First-principles data

Q: What does r²SCAN on HSE06 geometries give for a complex of Sn substituting for In and a vacant Ga site in monoclinic InGaZnO4 (IGZO) (space group #10) (Ga and Zn ordered in rows, charge -1, spin 1/2, on the In site with 6 O at a mean 2.19 Å, about C1 symmetry, nucleus: In with 6 O at 2.13 to 2.31 Å, 4.82 Å from the atom with the most spin)?
A: The ¹¹⁵In nuclear quadrupole coupling constant is 208 MHz and the integrated spin magnetization in the atom's Voronoi volume is 0.000 electrons.

Task: estimate the DD-PBE0 on HSE06 geometries result for Mg substituting for In in bixbyite indium oxide (charge 0, spin 1/2, on the In site with 6 O at a mean 2.19 Å, about C2 symmetry, nucleus: In with 6 O at 2.12 to 2.24 Å, 4.99 Å from the atom with the most spin, mean of 2 alike) (remark: a lower, rearranged state exists).
Answer: ¹¹⁵In nuclear quadrupole coupling constant -125 MHz and integrated spin magnetization in the atom's Voronoi volume 0.000 electrons